DFT results

LiInHfZrS₆ in C2/c, no. 15 by r²SCAN+rVV10 → calculated least direct gap 1.43 eV
alacranite (As₈S₉) in P2/c, no. 13 by HSE06 → calculated band gap 2.40 eV
Mo₂ZnB₂ in P4/mbm, no. 127 by r2SCAN → formation energy -0.24 eV/atom
NaBiS₂ in C2/c, no. 15 by r²SCAN+rVV10 → density 5.27 g/cm³, energy above competing phases 21 meV/atom, cohesive energy 3.32 eV/atom
MnSiN2 in Pna21 by HSE06 → magnetic moment 0.00 μB/atom
CaY₂Rh₂GeSi₂(001) slab in Cmcm, no. 63 by r2SCAN → surface energy 1.10 J/m2
SnIrBr₅ in P2₁, no. 4 by G0W0 with spin-orbit coupling → calculated band gap 3.29 eV
Ac₃MnSi₅ in P6̄2m, no. 189 by r2SCAN → magnetic moment 0.31 μB/atom
LiNiCuZnSb₂ in R3m, no. 160 by r²SCAN+rVV10 → bulk modulus 87 GPa
Cs₃BaSrBiO₆(001) slab in C2, no. 5 by r2SCAN (remark: about 1.4 eV more on a face of like energy) → semilocal ionisation energy 1.92 eV, semilocal electron affinity -0.09 eV
CdBeS₂ in I4̄2d, no. 122 by G0W0 with spin-orbit coupling → calculated band gap 3.96 eV
Ca₃Mg₅F₁₆ in P2₁/c, no. 14 by r²SCAN+rVV10 → volume 11.8 Å³/atom